First-principles data

a single Ru adatom on 1.5% biaxially tensile-strained Cu(110) was studied in transition-state theory on RPBE with r²SCAN+rVV10's prefactor (remark: not checked against measurements; the adatom is metastable, as it's lower once it enters or rearranges the surface), where its adatom hop rate per path along the easy diffusion direction at 25 °C equals 620000 s⁻¹, its adatom hop rate per path along the easy diffusion direction at 100 °C equals 1.3e+07 s⁻¹, its adatom hop rate per path along the easy diffusion direction at 250 °C equals 4.3e+08 s⁻¹ and its adatom hop rate per path along the easy diffusion direction at 400 °C equals 2.9e+09 s⁻¹. a single Mn adatom on Ru(0001), with a full layer of H in fcc hollows was studied in transition-state theory on r²SCAN+rVV10 (remark: this method missed its lab check on barriers), where its adatom hop rate per path along the easy diffusion direction at 25 °C equals 1.2e+08 s⁻¹, its adatom hop rate per path along the easy diffusion direction at 100 °C equals 9.2e+08 s⁻¹, its adatom hop rate per path along the easy diffusion direction at 250 °C equals 9.8e+09 s⁻¹ and its adatom hop rate per path along the easy diffusion direction at 400 °C equals 3.7e+10 s⁻¹.